crystal & symmetry & functional & hyperbolic window width [eV] & mean ε2 over 800–2500 nm (interband only, no Drude term) \\
\hline
CaPt2Sn2 & P4/nmm & r2SCAN meta-GGA & 0.00 & 38 \\
AgIn$_{3}$LaPt$_{2}$Y$_{2}$ & #38 & r2SCAN meta-GGA & 0.00 & 29 \\
Pt$_{5}$Zn$_{4}$Zr & #123 & r2SCAN meta-GGA & 0.00 & 31 \\
S$_{2}$SnTi & #156 & r2SCAN+rVV10 & 0.00 & 20 \\
SrY2Al9 & R-3m & r2SCAN meta-GGA & 0.00 & 62 \\
Pt5Al2Si & Pbam & r2SCAN meta-GGA & 0.00 & 36 \\
Ca$_{4}$NPt & #15 & r2SCAN meta-GGA & 0.00 & 20 \\
YInSn & Cmcm & r2SCAN meta-GGA & 0.00 & 39 \\
AlCu$_{4}$Zr & #191 & r2SCAN meta-GGA & 0.00 & 36 \\
Al$_{4}$PdSr & #51 & r2SCAN meta-GGA & 0.00 & 27 \\
CaIrSc & #129 & r2SCAN meta-GGA & 0.00 & 36 \\
Al$_{2}$LaPt$_{3}$ & #191 & r2SCAN meta-GGA & 0.00 & 27 \\
Cu$_{2}$Ga$_{7}$Y$_{3}$ & #65 & r2SCAN meta-GGA & 0.00 & 40 \\
AuBiCa$_{4}$ & #11 & r2SCAN meta-GGA & 0.00 & 27 \\
Mo$_{6}$Nb$_{5}$Ti & #71 & r2SCAN meta-GGA & 0.00 & 38 \\
Ga$_{3}$Pt$_{4}$SbSr$_{2}$ & #115 & r2SCAN meta-GGA & 0.00 & 37 \\